With HSEsol, we obtain for GeSc3SbSe7 (P3m1) a calculated lowest direct bandgap of 1.318 eV.
Calculations on BaCaTi2O6 (P4/mmm) (-0.8% biaxial strain in the (110) plane) with SevenNet-l3i5+D3(BJ) (machine-learned potential) yield a cell volume per atom of 12.0 Å³ per atom.
Calculations on trigonal Zn$_2$HgS$_3$ (No. 156) (+1% biaxial strain in the (0001) plane) with PET-MAD-S 1.6 (machine-learned potential) yield a cell volume per atom of 21.9 Å³ per atom.
Calculations on tetragonal Al$_3$AsSb$_2$ (No. 119) with r2SCAN+D3(BJ) (remark: without LO-TO splitting) yield a highest-frequency Γ mode without LO–TO splitting of 361 cm⁻¹.